Simulation summary

According to RPBE//r²SCAN+rVV10, the reaction NH3(g) + H* → NH2* + H2(g) (exchange with a surface group; the two bonds swap partners) at a surface Si atom at a step's edge on hydrogen-terminated 4H-SiC (000-1) with bilayer-height steps (in-plane supercell area 2.62 nm²) (remark: not checked against measurements) has an activation energy with respect to the adsorbed reactant of 2.71 eV, a transition-state energy relative to the separated reactants of 2.74 eV, an activation energy of the reverse reaction starting from the adsorbed products of 2.71 eV and an Ea,overall incl. desorption (largest energy increase from any state to a later one) of 2.74 eV.
At the rev-vdW-DF2//r²SCAN+rVV10 level, the etch step (*NH)3SiF + HF(g) + H2O(g) → (*NH)2SiF2 + *NH2 + H2O(g) (HF breaking the Si-N back bond, with H2O as the proton's relay; NH in place of three of the site's O neighbours) on OH-covered SiO2 (101) surface (α-cristobalite model) with 4.9 (Si-O)3Si-OH groups per nm² (1.63 nm² slab cell) (remark: r2SCAN+rVV10 missed its lab check on barriers; a lower path may exist) shows a reaction barrier with respect to the adsorbed reactant of 1.17 eV, a transition-state energy relative to the separated reactants of -0.04 eV and a reverse barrier from an intermediate of 1.01 eV.
At the HSE06-D3(BJ)//r²SCAN+rVV10 with a ωB97M-V cluster correction level, the etch step (*Ge)2SiF2 → the surface without it + SiF2(g) (SiF2 leaving; once the site has reacted with 1 F2; Ge in place of two of the site's Si neighbours) on mono-F-terminated Si(100)-(2×1) (one F bonded to each dimer atom) (1.18 nm² slab cell) (remark: r2SCAN+rVV10 missed its lab check on barriers; a higher saddle may lie on the way; the saddle covers only part of the step) shows an Ea of 2.72 eV, an Ea,rev (from the adsorbed products) of 0.44 eV and an Ea,overall (largest rise from any state to a later one, incl. desorption) of 2.83 eV.
According to optB88-vdW//r²SCAN+rVV10, the reaction C4H9S* → C4H8 + SH* at a full inhibitor layer of butanethiol (bound by BuSH → C4H9S* + ½ H2; 5.9 per nm²) on clean Mo(110) surface (in-plane cell area 1.54 nm²) (remark: r2SCAN+rVV10 missed its lab check on layers' densities and losses; a higher saddle may lie on the way) has an Ea of 1.65 eV and a largest barrier from any local minimum along the path of 1.79 eV.
According to r²SCAN+rVV10, the reaction O-H* + O-AlMe(OiPr)* → (O)2Al(OiPr)* + CH4 (later ligand exchange; following O-H* + AlMe2(OiPr) → O-AlMe(OiPr)* + CH4; the grafted Al is bonded to one O and one OH of the surface) on hydroxylated α-Al2O3(0001) with 15.3 bridging OH/nm² (in-plane supercell area 1.37 nm²) (remark: this method missed its lab check on barriers) has an Ea of 0.99 eV and an activation energy of the reverse reaction starting from the adsorbed products of 1.72 eV.
According to HSE06-D3(BJ)//r²SCAN+rVV10 with a ωB97M-V cluster correction, the etch step (*Si)2(*SiH)Ge(OH) + H2O(g) → (*Si)(*SiH)Ge(OH)2 + *SiH (H2O breaking the Ge-Si back bond) on H/Si0.5Ge0.5(100)-(2×1) at a coverage of one H on each dimer atom (at the Ge atom initially bonded to one O (1.81 Å) and three Si (2.40, 2.42, 2.46 Å), 2.42 Å bond cleaved, 1.22 nm² surface cell) (remark: r2SCAN+rVV10 missed its lab check on barriers; one random arrangement of the alloy) has a reaction barrier measured from the adsorbed initial state of 1.93 eV, a transition-state energy relative to the separated reactants of 1.44 eV and a back-reaction barrier of 1.15 eV.
According to HSE06-D3(BJ)//r²SCAN+rVV10, the reaction H* + H* → H2(g) (recombinative desorption) at the two atoms of one dimer (Si-H and Si-H) on H-covered Si(001)-(2×1) having one Ga atom as the nearest non-bonded neighbour of the reaction site among equivalent top-layer sites (Ga not H-terminated, 2.36 nm² slab cell) (remark: r2SCAN+rVV10 missed its lab check on barriers) has an Ea of 2.63 eV and an activation energy of the reverse reaction starting from the adsorbed products of 0.56 eV.
At the rev-vdW-DF2//r²SCAN+rVV10 level, the reaction H* + H* → H2(g) (recombinative desorption) with one atom from each of two neighbouring top atoms that aren't dimerised (GeH-H and GeH-H) on H-passivated Ge(001)-(2×1) with −3.0% biaxial in-plane strain (in-plane supercell area 2.41 nm²) (remark: r2SCAN+rVV10 missed its lab check on barriers; a lower path may exist) shows an Ea of 1.88 eV and an activation energy of the reverse reaction starting from the adsorbed products of 2.04 eV.
At the rev-vdW-DF2//r²SCAN+rVV10 level, the reaction O-H* + MoOF4 → O-MoF4(OH)* on TiN(111) + 1 ML O (next-layer N sites) + 1/3 ML H (on O) (in-plane cell area 0.93 nm²) (remark: r2SCAN+rVV10 missed its lab check on barriers; crowded by its periodic images; the adsorbed molecule is an ion) shows an energy barrier with respect to the adsorbed state of 0.43 eV.
At the HSE06-D3(BJ)//r²SCAN+rVV10 level, the reaction O-H* + SiMe2(NMe2)2 → O-SiMe2(NMe2)* + HNMe2 (SiMe2(NMe2)2 = bis(dimethylamino)dimethylsilane) on beta-Si3N4 (0001) with 6.0 OH and 6.0 NH groups per nm² (in-plane cell area 1.50 nm²) (remark: r2SCAN+rVV10 missed its lab check on barriers; a lower path may exist; the slab has a lower form) shows an energy barrier with respect to the adsorbed state of 0.79 eV and a transition-state energy relative to the separated reactants of -0.22 eV.